DFT results

monoclinic ScPdGa4 (No. 11), Pb_Ga (10-fold site), 1 in 16 by r²SCAN -> substitution energy 0.85 eV
In3SbTe2 (P-3m1), P substituting for Te, 1 in 8 by PET-OMAD-S (machine-learned potential) -> substitution energy 0.77 eV
tetragonal Ru2CoNiAl4 (No. 123), Mn_Ru (site 1 of 2), 1 in 8 by MS-PBEl (remark: doubtful: it includes the strain energy of another functional's geometry) -> substitution energy 1.49 eV
Zr5Sb3Se (P63/mcm), P substituting for Se, 1 in 4 by GGA-PBEsol -> substitution energy -0.54 eV
trigonal La6IrTe2 (No. 157), Cl_Te, 1 in 6 by r2SCAN+SOC (remark: doubtful: it includes the strain energy of another functional's geometry) -> substitution energy 0.52 eV
hexagonal BaNi2Al9 (No. 191), Cu_Ni, 1 in 4 by MACE-MPA-0 (machine-learned potential) -> substitution energy 1.33 eV
In3AlN2As2 (Cm), Sn substituting for In (next to 1 N), 1 in 12 by GGA-PBEsol -> substitution energy 0.14 eV
Y5AgZn2 (Fmmm), La substituting for Y (15-fold site), 1 in 20 by GGA-PBEsol -> substitution energy 0.25 eV
rock-salt NbC, Sc_Nb, 1 in 16 by mBEEF (remark: doubtful) -> substitution energy -0.63 eV
triclinic In5Al2NP6 (No. 1), Si_P (site 3 of 6), 1 in 12 by BEEF-vdW (remark: doubtful: it includes the strain energy of another functional's geometry) -> substitution energy 2.24 eV
L12 TiIr3 (Pm-3m), Zr substituting for Ti, 1 in 8 by HSE (remark: doubtful: it includes the strain energy of another functional's geometry) -> substitution energy 0.02 eV
trigonal Mg6PtIn2 (No. 157), Ga_In, 1 in 12 by r²SCAN -> substitution energy 0.05 eV
rhombohedral Pd3AgSe6 (No. 146), Br_Se (site 1 of 2), 1 in 24 by r²SCAN (remark: doubtful) -> substitution energy -0.30 eV
monoclinic SbSI (No. 12), Se_I, 1 in 12 by r2SCAN+D3(BJ) -> substitution energy 1.54 eV
orthorhombic CaAl2Se4 (No. 66), In_Al, 1 in 12 by DFT-LDA (remark: doubtful: it includes the strain energy of another functional's geometry) -> substitution energy 1.19 eV
hexagonal ordered In0.5Ga0.5S0.5Te0.5 (No. 187), I_Te, 1 in 8 by MACE-MPA-0+D3(BJ) (machine-learned potential) -> substitution energy -0.55 eV
Ti2Mo2Rh (I4/mmm), Hf substituting for Mo, 1 in 10 by r²SCAN -> substitution energy 0.77 eV
γ-Nb5Si3, Na_Nb (8-fold site), 1 in 20 by GGA-PBEsol -> substitution energy 3.17 eV
Cu3Au-type PtCu3, Re_Cu, 1 in 24 by r2SCAN+SOC (remark: doubtful: it includes the strain energy of another functional's geometry) -> substitution energy 1.31 eV
γ-Ti3O5, Si_O (site 1 of 3), 1 in 20 by r2SCAN+rVV10 (remark: doubtful: it includes the strain energy of another functional's geometry) -> substitution energy 8.70 eV
wurtzite ZnO (No. 186), Te_O, 1 in 24 by MACE-MPA-0 (machine-learned potential) -> substitution energy 4.45 eV
wolframite NiWO4, Sb_W, 1 in 4 by GGA-PBEsol (remark: not the ground state) -> substitution energy 3.84 eV
4H-SnS2 (P63mc), Au substituting for Sn, 1 in 18 by r²SCAN (remark: doubtful: it includes the strain energy of another functional's geometry) -> substitution energy 2.27 eV
trigonal Ni2AuIn2 (No. 156), Pt_Au (6-fold site), 1 in 6 by HSE (remark: doubtful: it includes the strain energy of another functional's geometry) -> substitution energy -0.20 eV
Heusler MnCo2Si (No. 225), W_Mn, 1 in 8 by r²SCAN -> substitution energy 1.27 eV
Sc3MnS6 (R3), Ti substituting for Sc (site 1 of 3), 1 in 9 by HSE (remark: doubtful: it includes the strain energy of another functional's geometry) -> substitution energy 0.47 eV
YScSe2 (P4/mmm), P substituting for Se (next to 2 Sc and 4 Y), 1 in 16 by HSE -> substitution energy -0.48 eV
tetragonal Zr2RuPt3Si4 (No. 115), Nb_Zr, 1 in 8 by GGA-PBEsol -> substitution energy 1.51 eV
cubic AlB3N4 (No. 215), Si_B, 1 in 12 by MACE-MPA-0 (machine-learned potential) -> substitution energy 1.11 eV
hexagonal YRh4Ga6 (No. 187), Fe_Rh (10-fold site), 1 in 12 by GGA-PBEsol -> substitution energy 1.56 eV
monoclinic Sc6SbSe5 (No. 12), Te_Se (site 1 of 3), 1 in 20 by r2SCAN+SOC (remark: doubtful: it includes the strain energy of another functional's geometry) -> substitution energy 1.25 eV
rhombohedral AgInSe2 (No. 166), Cd_In, 1 in 7 by AM05 (remark: doubtful: it includes the strain energy of another functional's geometry) -> substitution energy 0.48 eV